{"formula": "gas-phase dissociation SnMe(OH)2⁻ → SnMe(OH) + OH⁻", "xc": "ωB97M-V//ωB97X-D3(BJ)", "remark": "not checked against measurements", "fragmentation energy at 0 K [eV]": 2.99}
{"formula": "clean GaN (11-20)", "case": "neutral C atom on N's site, 1.14 nm² cell", "xc": "r2SCAN+rVV10", "average distance from the carbon atom in the uppermost atomic layer to the host atoms bonded to it [Å]": 1.93, "average carbon–host bond length (carbon in the second atomic layer) [Å]": 1.96, "d_mean of the C–host bonds, C in the 3rd atomic layer [Å]": 1.98, "mean length of the C atom's bonds to the host (in the fourth atomic layer) [Å]": 1.97, "mean length of the C atom's bonds to the host (in the fifth atomic layer) [Å]": 1.97}
{"formula": "gas-phase ligand exchange RuCp2 + Al(CH3)3 → Ru(CH3)Cp + Al(CH3)2Cp", "xc": "PW6B95-D3(BJ)//ωB97X-D3(BJ)", "remark": "not checked against measurements", "ΔHr(T = 298 K) [kJ/mol]": 293.8}
{"formula": "clean NiAl(110) surface", "case": "C atom (in CH3; bonded to 3 H, and to Al and 2 Ni of the surface) of reacted InMe3 (split into C2H6In (on Al and Ni) and CH3 (on Al and Ni)), coverage 1.08 per nm²", "xc": "PBEsol ΔSCF on r2SCAN+rVV10 geometries", "remark": "its lab check passed, but had no case like this; other products may be lower", "C 1s BE (vs. EF, one-point calibration to experiment) [eV]": 284.16}
{"formula": "amorphous ternary oxide containing indium and zinc in a mole ratio of 1 to 1", "case": "In atom (neighbours O at 2.13, 2.14, 2.19, 2.19, 2.27 and 2.37 Å; nearest metal Zn at 2.87 Å; 4.28 Å from the defect) at an O vacancy (charge +1; the missing O was bonded to 1 In and 2 Zn; nearest metals Zn at 1.8 Å, In at 2.0 Å, Zn at 2.3 Å, Zn at 3.4 Å and Zn at 3.5 Å)", "xc": "LAK on r2SCAN geometries", "remark": "a learned potential made the glass; this form is never the stable one in HSE06", "site-projected s spin magnetisation (PAW sphere) [electrons]": -0.001, "p component of the local spin magnetization in the PAW sphere [electrons]": -0.002, "on-site d spin population (PAW sphere) [electrons]": 0.000}
{"formula": "amorphous SiO2 with 4.1 OH per nm²", "case": "reaction O-SiH(NMe2)2* → O-SiH(NMeCH2)* + HNMe2 (hydrogen transfer between ligands; following O-H* + SiH(NMe2)3 → O-SiH(NMe2)2* + HNMe2; the grafted Si is bonded to one O of the surface), 1.45 nm² cell", "xc": "r2SCAN+rVV10", "remark": "not checked against measurements; one patch of a glass that a learned potential made", "energy change of reaction to the separated products at the most favorable site identified [eV]": 2.69}
{"formula": "free-standing (011) slab of monoclinic (P21/c) HfO2 with 8 cation layers", "case": "with 3 × (O added as a peroxide) on each face per 37 Å² cell", "xc": "r2SCAN+rVV10", "remark": "not checked against measurements", "mean bond length of peroxide O bound to 3 cations (at the face with the higher vacuum level) [Å]": 2.22, "mean Bader charge of peroxide O bound to 3 cations (at the face with the higher vacuum level) [e]": -0.79}
{"formula": "HN(CH3)2* → CH3NHCH2* + H* on W(110)", "xc": "non-spin-polarized r2SCAN+rVV10//rev-vdW-DF2 in VASP", "remark": "the same calculation in rev-vdW-DF2 missed its lab check; these minima needn't be the lowest", "forward activation energy from the local minimum immediately preceding the transition state [eV]": 0.585, "reverse activation energy relative to the adjacent product-side local minimum [eV]": 1.040}
{"formula": "wurtzite ZnO", "case": "As at the O position (As_O), charge -1, atom: Zn with 3 O at 1.99 Å and 1 As at 2.28 Å, 2.3 Å from the defect", "xc": "HSE06 ΔSCF on r2SCAN geometries", "remark": "such values missed their lab check, which had only other elements", "Zn 2p core-electron binding energy shift (ΔCEBE) relative to the pristine lattice [eV]": -0.70}
{"formula": "Ir", "sg": "Fm-3m", "case": "intrinsic stacking fault (ISF) on (111), under 2% compressive biaxial strain in the plane", "xc": "LDA on r2SCAN geometries", "remark": "not checked against measurements", "fault energy per unit area [mJ/m²]": 412}
{"formula": "bare Cu(111)", "case": "reaction C11H19O2* + H2 → Hthd + H* at a full inhibitor layer of 2,2,6,6-tetramethyl-3,5-heptanedione (enol) (bound by Hthd → C11H19O2* + ½ H2; 1.3 per nm²), 1.48 nm² cell, gas at 10 Pa", "xc": "transition-state theory on r2SCAN+rVV10", "remark": "this method missed its lab check on layers' densities and losses", "decadic logarithm of the rate constant for release of the gaseous product from the surface in s⁻¹ at 250 °C": 7.1, "log10 of the reaction probability per surface collision at 250 °C": -6.5}
{"formula": "the gas-phase dissociative ionization e⁻ + Ti(SiCl3)Cl3 → TiCl3 + SiCl3⁺ + 2 e⁻", "xc": "B2GP-PLYP-D3(BJ)//ωB97X-D3(BJ)", "remark": "not checked against measurements", "minimum energy thermochemically required for the reaction at 0 K [eV]": 9.83}
{"formula": "Cl on O's site in amorphous In-Ga-Zn oxide (In:Ga:Zn = 3:2:1)", "case": "at an O site originally bonded to Ga at 1.88 Å, Ga at 1.89 Å, In at 2.25 Å, In at 2.29 Å, Fermi level at the conduction band minimum, against ½Cl2 and ½O2", "xc": "r2SCAN", "remark": "a learned potential made the glass; not checked against measurements; one site in one model", "defect formation energy E^f[X^q] for q = +1 [eV]": 2.62, "defect formation energy E^f[X^q] for q = -1 [eV]": 3.44}
{"formula": "otherwise Cl-covered Si(001) with a (2×1) reconstruction", "case": "reaction SiCl2(g) → SiCl2* (addition to dangling bonds; the Si atom bridges the two sites) at the two atoms of one dimer (bare Si and bare Si), 2.36 nm² cell", "xc": "RPBE//r2SCAN+rVV10", "remark": "not checked against measurements", "reaction energy from separated reactants to product [eV]": -1.36}
{"formula": "the reaction CCHCHC(CH)CHC* + O* → CCHCHC(C)CHC* + OH* on Ru(0001)", "xc": "rev-vdW-DF2", "remark": "this method missed its lab check", "ΔE‡ from the separately adsorbed reactants [eV]": 1.55}
{"formula": "H-passivated GaN(0001)", "case": "reaction GaCH3(g) + H* → GaH(CH3)* (insertion in a surface bond) at a surface Ga atom, H on three top atoms in four, 1.05 nm² cell", "xc": "transition-state theory on r2SCAN+rVV10", "remark": "not checked against measurements", "log k (base 10, s⁻¹) referenced to the adsorbed state, T = 700 °C": 5.2, "log k (base 10, s⁻¹) referenced to the adsorbed state, T = 900 °C": 6.5, "log k (base 10, s⁻¹) referenced to the adsorbed state, T = 1100 °C": 7.4}